[transition-state theory on ωB97M-V//r2SCAN+rVV10] amorphous SiO₂ film surface with an areal OH density of 4.1/nm², reaction O-H* + MoOF4 → O-MoOF3* + HF at a full inhibitor layer of (dimethylamino)trimethylsilane (bound by SiMe3(NMe2) + H* → SiC3H9* + C2H7N; 2.8 per nm²), at a gas pressure of 10 Pa, in a 1.45 nm² simulation cell (remark: not checked against measurements; an unconfirmed saddle; one patch of a glass that a learned potential made; the slab has a lower form; with estimated vibrations): log10(k/s⁻¹) from the adsorbed state at 400 °C = 0.7